Simulation summary

amorphous HfO2, one Ne atom, at one cell's lowest site, centred 2.33 Å from the nearest atom of the undisturbed glass, closest contact Ne to O 2.44 Å
functional: PBE0-D3(BJ) on r²SCAN+rVV10 geometries
remark: not checked against measurements; a learned potential made the glass; bonds of the glass change; a structure isn't fully relaxed
ΔE_sol (free gas → dissolved state, negative if exothermic): 0.56 eV

interstitial Al solute atom in hydrogen-containing amorphous silicon nitride (SiN:H, 20% H), charge +1, Fermi level at mid-gap, mean over cells' lowest sites
functional: r2SCAN
remark: not checked against measurements; the glass is a bond-switching model; the guest binds to a flaw of the glass in some cells
solution energy relative to bulk Al: -0.74 eV
E_sol vs. isolated Al atom: -4.32 eV

added Ru atom in a-Al₂SiO₅, charge +2, Fermi level at mid-gap, mean over cells' lowest sites
functional: r2SCAN
remark: not checked against measurements; a learned potential made the glass
solution energy relative to bulk Ru: 4.30 eV
E_sol vs. isolated Ru atom: -1.97 eV

tungsten (Im3̄m), Fᵢ defect, most stable site, F next to 4 W, F taken from HF with release of H2
functional: RPBE on rescaled r²SCAN geometries
remark: not checked against measurements
solution energy without ZPE correction: 6.00 eV
energy of solution corrected for zero-point vibrations using r2SCAN frequencies: 5.99 eV